| compound | symmetry | functional | remark | result |
|---|---|---|---|---|
| Ag3GeTe4 | I-42m | r2SCAN+rVV10 | - | EFG tensor eigenvalue Vzz for Ge -0.01 ×10²¹ V/m²; EFG tensor eigenvalue Vzz for Te 43.0 ×10²¹ V/m²; asymmetry parameter of the electric field gradient at Te 0.06 |
| La2InSi2 | #55 | DFT (r2SCAN) | - | density of electronic states at εF 0.36 per eV per atom |
| Y2MgZn2 | #127 | DFT (r2SCAN) | - | mean Y Bader volume 18.4 Å^3; mean Mg Bader volume 14.0 Å^3; mean Zn Bader volume 32.8 Å^3 |
| Ni2ZrSnO6 | #146 | r2SCAN+U | - | rate of change of the band gap with pressure 16.9 meV/GPa; theoretical V(dE_g/dV) -3.20 eV; theoretical aV (lowest direct gap) -3.39 eV; normalized volume derivative of the magnetic moment, (V/M)(dM/dV) 0.10; bulk modulus 190 GPa |
| Sr2Pd4AuGa3 | #115 | DFT (r2SCAN) | metallic, and in good metals electrons carry most of the heat | bulk/shear modulus ratio 6.01; longitudinal wave velocity 3.63 km s⁻¹; transverse sound velocity 1.34 km s⁻¹; average acoustic velocity 1.52 km s⁻¹; θD 166 K; κph,min 0.47 W m⁻¹ K⁻¹ |
| VCrMnGa | #216 | DFT (r2SCAN) | - | mean net atomic charge of V from Bader analysis 0.60 e; mean net atomic charge of Cr from Bader analysis 0.17 e; mean net atomic charge of Mn from Bader analysis -0.24 e; mean net atomic charge of Ga from Bader analysis -0.53 e |
| Ag6SbBr12 | #148 | r2SCAN+rVV10 | - | Ag 4d partial density of states at the Fermi level per eV per Ag atom 0.33; Sb 5s partial density of states at the Fermi level per eV per Sb atom 0.17; Sb 5p partial density of states at the Fermi level per eV per Sb atom 0.017; Br 4p partial density of states at the Fermi level per eV per Br atom 0.37 |
| Sc6Sb2As3Te | #12 | DFT (r2SCAN) | - | ε″ (interband, 3 eV) 15; ε″ (interband, 5 eV) 8.1 |
| Ba3Ir4Zn4 | I-43m | DFT (r2SCAN) | - | bulk modulus K 82 GPa |
| TmNiGe | #62 | DFT (r2SCAN) | - | resistivity × MFP, worst axis 23.4 ×10⁻¹⁶ Ω m² |
| PbNpBr6 | #148 | r2SCAN+rVV10 shifted to the HSE06 gap | - | ordinary index no at 589 nm (E ⊥ c) 2.19; refractive index at 589 nm for light polarized along c 2.20 |
| Ca2ZrTaN4 | P2/m | DFT (r2SCAN) | - | wavelength of the dip in reflectivity 720 nm; reflectance at the dip minimum 3 % |
| Ca2PdPt3As4 | #115 | hybrid DFT (HSE06) | - | theoretical bandgap energy 0.0 eV |
| KFe2O4(O2) | P-1 | hybrid DFT (HSE06) | - | theoretical Eg (direct) 1.96 eV |
| CaScIrO6 | #163 | DFT (r2SCAN) | - | shear modulus G 47.2 GPa; Young's modulus 123 GPa; Poisson ratio (ν) 0.30; crystal density 5.28 g/cm³; bulk modulus 90.9 GPa; elastic anisotropy index Aᵁ 0.84 |
| Y6Ru5Ga | #71 | DFT (r2SCAN) | - | ε″ (interband, 3 eV) 12; ε″ (interband, 5 eV) 9.6 |